First-principles data

L12 Pt3Sn (Pm-3m), Cu substituting for Sn, 12.5% Cu | r²SCAN | electronic DOS in a window of about ±0.4 eV centered on the Fermi energy: 0.487 states/eV per atom
Y3Si4 (Cmcm, No. 63), Ge_Si defect (next to 2 Si), 1 out of 16 | PBEsol | ΔE_sub: -0.04 eV
ordered InAs0.875Sb0.125 (P-4m2, No. 115), As_In^0 defect (next to 3 As and 1 Sb), relative to the pure elements, supercell of 32 atoms | PBEsol | defect formation enthalpy ΔH_f: 1.48 eV
In4N3P (P3m1), Cd substituting for In (site 2 of 4), 1 in 16 | HSE06 (remark: doubtful: it includes the strain energy of another functional's geometry) | ΔE_sub: 0.96 eV
BiRhBr6 (C2, No. 5), freestanding sheet, 2 ML | rVV10 | electron effective mass m*: 3.51 m0
Y4Co3Ga (Pmm2, No. 25) | HSEsol | electronic DOS in a window of about ±0.4 eV centered on the Fermi energy: 0.586 states/eV per atom | spin polarisation near the Fermi level: -17.40 % | highest spin moment of any atom: 1.701 μB
Sr2Ir4SnSb3 (P-4m2, No. 115), V_Sb^0 defect (4-fold site), relative to the pure elements, supercell of 30 atoms | optB88-vdW (remark: doubtful: it includes the strain energy of another functional's geometry) | defect formation enthalpy ΔH_f: 1.78 eV
CaAu2In (Fm-3m, No. 225), Cd_Au defect, 1 out of 16 | LDA | electronic DOS in a window of about ±0.4 eV centered on the Fermi energy: 0.371 states/eV per atom
La7Bi3N2 (Cmmm, No. 65) | PET-MAD-S 1.6 (machine-learned potential) | average volume per atom: 27.7 A^3/atom
HP2-SiS2 (P21/c), C substituting for S (site 3 of 6), 1 in 24 | HSE06 | lattice parameter a: 7.451 angstrom | lattice parameter b: 7.529 angstrom | c-axis length: 15.21 angstrom | average distance from the dopant site to its 2 nearest neighbors: 1.837 angstrom | relative change in volume per atom: -0.281 %
hexagonal La2O3, Pb_La defect, 1 out of 18 | r²SCAN | ΔE_sub: 7.17 eV
Pd9NiSn2 (P4/mmm, No. 123) | r2SCAN-L (remark: not the ground state; doubtful) | electronic DOS in a window of about ±0.4 eV centered on the Fermi energy: 1.035 states/eV per atom
Y3PSbAs (C2/m, No. 12) | r²SCAN | average volume per atom: 25.8 A^3/atom
Ta5Ga2C3 (R-3m, No. 166), Li_Ga defect, 1 out of 8 | PBEsol (remark: doubtful) | ΔE_sub: 1.40 eV
Ta4CoSi (P4/mcc, No. 124), V_Si^0 defect, 24-atom simulation cell | PBEsol | electronic DOS in a window of about ±0.4 eV centered on the Fermi energy: 0.868 states/eV per atom
NaBiZr2O6 (C2/m, No. 12), Na_i^0 defect, 30-atom simulation cell | HSE06 | greatest distance moved by any host atom: 1.721 angstrom